{"formula": "a-InGaO (In:Ga = 3:1)", "case": "O atom (bonded to 3 In and 1 Ga; 3.85 Å from the defect) at interstitial H (charge -1; as H on metal; nearest metals Ga at 1.5 Å, Ga at 3.0 Å, In at 3.0 Å, Ga at 3.1 Å and Ga at 3.2 Å)", "xc": "LAK on r2SCAN geometries", "remark": "such values missed their lab check; a learned potential made the glass; usually not the lowest form at this charge", "¹⁷O quadrupolar coupling constant C_Q [MHz]": -2.01}
{"formula": "amorphous In-Ga-Zn oxide (In:Ga:Zn = 2:2:1)", "case": "Zn atom (bonded to 4 O at 1.92 to 2.12 Å), defect-free, quenched sample 3", "xc": "r2SCAN", "remark": "such values missed their lab check; a learned potential made the glass; the sign means little, as η is near 1", "electric quadrupole interaction constant C_Q(⁶⁷Zn) [MHz]": 23.6, "ηQ": 0.90}
{"formula": "NH3(a) → NH2(a) + H(a) on the Al-terminated (110) face of Al3Ta", "xc": "rev-vdW-DF2", "remark": "this method missed its lab check", "reaction barrier measured from the adsorbed reactant [eV]": 1.19, "transition-state energy referenced to the vapor-phase reactant [eV]": 0.32}
{"formula": "amorphous In-Zn oxide (In:Zn = 2:1)", "case": "O atom (bonded to 4 In; 2.69 Å from the defect) at an O vacancy (charge +2; the missing O was bonded to 3 In; nearest metals In at 2.1 Å, In at 2.6 Å, In at 3.4 Å, In at 3.5 Å and In at 3.5 Å)", "xc": "r2SCAN", "remark": "not checked against measurements; a learned potential made the glass; without the cell's charged background, about 0.2 eV higher per unit of positive charge; with the core hole its sign may differ", "O 1s binding energy shift in the initial-state approximation, relative to the O mean in the pristine film [eV]": 0.20, "initial-state O 1s core-level binding energy shift relative to the same atom in the defect-free structure [eV]": 0.32}
{"formula": "BH3 adsorbed on Rh(111) already carrying 6.0 Cl adatoms per square nanometre", "case": "1.01 nm² cell", "xc": "r2SCAN+rVV10//rev-vdW-DF2", "remark": "the same calculation in rev-vdW-DF2 missed its lab check on clean surfaces; the slab's lower magnetic state isn't used", "ΔE_ads (negative for stable adsorption) [eV]": -2.28, "weakening of adsorption relative to the clean surface (positive if weaker) [eV]": 0.77}
{"formula": "amorphous SiO2 with 2.1 OSiMe3 and 2.1 OH per nm²", "case": "recoil ejection of CH3 from the surface, kick along the outward normal to the group CH3 as a whole, which has 1 C-Si bond to the surface and whose C lies 0.92 Å below the highest atom, 1.45 nm² cell at 0 K", "xc": "PBEsol on r2SCAN geometries", "remark": "not checked against measurements; a learned potential made the glass", "unrelaxed removal energy of neutral CH3 (all atoms fixed) [eV]": 4.60}
{"formula": "reaction NH* + O* → OH* + N* on N-terminated ε-TaN(10-11)", "xc": "optB88-vdW//rev-vdW-DF2", "remark": "not checked against measurements", "reaction energy relative to isolated adsorbed species, without coadsorbate interactions [eV]": 1.07}
{"formula": "Si–C bond cleavage in the low-k organosilicate cluster model Si(OSiH3)3–CH3 by F⁻ with NH4⁺ in aqueous solution", "case": "3 further explicit waters, etchant at 1 mol/L, its parts already together, direct path with no adduct", "xc": "ωB97M-V/C-PCM//B3LYP-D4", "remark": "this method missed its lab check", "G(reactant complex) − G(separated reactants) at 25 °C [kJ/mol]": 42.9, "Gibbs energy of the transition state relative to the separated reactants (Si-F forms, Si-C breaks and H transfer, 25 °C) [kJ/mol]": 193.1, "ΔG of the product complex vs. separated reactants (25 °C) [kJ/mol]": -64.4}